Ba3GeN (space group Pm-3m, No. 221) | HISS | density of states within about 0.2 eV of the Fermi energy: 1.225 states/eV per atom
CuGePSe (space group R3m, No. 160) | DFT (r2SCAN) | density of states within about 0.2 eV of the Fermi energy: 0.129 states/eV per atom
Ca2AuB (space group R3m) | rSCAN | density of states within about 0.2 eV of the Fermi energy: 0.626 states/eV per atom | mean Fermi speed: 4.091 10⁵ m/s
Zr2MgIn (space group Pmmm, No. 47) | hybrid DFT (HSE06) | density of states within about 0.2 eV of the Fermi energy: 0.558 states/eV per atom | mean Fermi speed: 4.210 10⁵ m/s | G_Hill: 42.91 GPa | modulus of elasticity (Hill average): 110.5 GPa | VRH Poisson's ratio: 0.288 | polycrystalline longitudinal elastic wave velocity v_l: 4.852 km s⁻¹
CrFeB2 (space group Amm2, No. 38) | SCAN | density of states within about 0.2 eV of the Fermi energy: 0.342 states/eV per atom | mean Fermi speed: 3.551 10⁵ m/s | spin polarization near the Fermi level: -22.08 % | maximum site-projected spin moment: 2.010 μ_B
TaNi (space group P4/mmm, No. 123), on the lattice of TaPd | rMS-RPBEl | density of states within about 0.2 eV of the Fermi energy: 0.957 states/eV per atom | mean Fermi speed: 4.108 10⁵ m/s | spin polarization near the Fermi level: -2.34 % | maximum site-projected spin moment: 0.139 μ_B
Rh2ZnGe (space group P4/mmm, No. 123) | HSE12s | density of states within about 0.2 eV of the Fermi energy: 0.298 states/eV per atom | mean Fermi speed: 5.553 10⁵ m/s
SrAu3Ag2 (space group P6/mmm, No. 191) | hybrid DFT (HSE06) | density of states within about 0.2 eV of the Fermi energy: 0.303 states/eV per atom